Computed values

r²SCAN gives the (10-10) 2H-SiC surface (10.7 Å thick hydrogen-passivated film) a conduction band minimum below the vacuum level of 2.0 eV.
vdW-DF-cx gives the (001) B1 NaCl surface (11.2 Å thin film) a conduction band minimum below the vacuum level of 1.2 eV. In experiments on NaCl (Fm-3m), the electron affinity is 0.5 eV.
DFT-LDA gives the (100) Ag4NaBr5 surface (C2/m) (12.0 Å thin film) a conduction band minimum below the vacuum level of 5.4 eV.
GGA-PBE gives the (001) BiPtTe surface (P213) (6.8 Å thin film) a conduction band minimum below the vacuum level of 4.3 eV.
HSE predicts that the (100) beta-GaLiO2 surface (10.8 Å thin film) has a conduction band minimum below the vacuum level of 3.2 eV.
GGA-PBEsol gives the (11-20) PtK2C2 surface (P-3m1) (7.6 Å thin film) a conduction band minimum below the vacuum level of 2.4 eV.
GGA-PBE predicts that a 2D slab of GeBi2Te4 has a conduction band minimum below the vacuum level of 4.2 eV.
SCAN gives the (11-20) InLiAsCl surface (R3m) (6.3 Å thin film) a conduction band minimum below the vacuum level of 3.9 eV.
GGA-PBEsol predicts that the (001) orthorhombic ScLaO3 surface (11.3 Å thin film) has a conduction band minimum below the vacuum level of 1.9 eV.
SCAN predicts that a (101) slab of PtS (thickness of about 9 Å, with substitution of the outermost S by Se) has a conduction band minimum below the vacuum level of 5.0 eV.
GGA-PBEsol gives the (10-11) rosiaite-type SrSb2O6 surface (7.0 Å thin film) a conduction band minimum below the vacuum level of 4.4 eV.
GGA-PBEsol predicts that the (100) CdBaSbF surface (P4/nmm) (6.8 Å thin film) has a conduction band minimum below the vacuum level of 2.9 eV.
GGA-PBE gives the (110) zinc-blende AlSb surface (17.4 Å thin film) a conduction band minimum below the vacuum level of 4.0 eV. Measurements on it find an electron affinity of 3.65 eV (single crystal, (110) face, photoelectric threshold minus gap).
GGA-PBE predicts that the (11-20) In2CTe surface (R3m) (6.0 Å thin film) has a conduction band minimum below the vacuum level of 4.4 eV.
HSE06@PBE gives a (100) slab of Al2Ga2P3Cl3 (around 10 Å in thickness, indices relative to the ordered structure's axes, outermost P exchanged for Sb) a conduction band minimum below the vacuum level of 3.4 eV.
DFT-LDA predicts that the (11-20) ordered In0.5Al0.5Sb surface (R3m) (6.8 Å thin film) has a conduction band minimum below the vacuum level of 4.7 eV.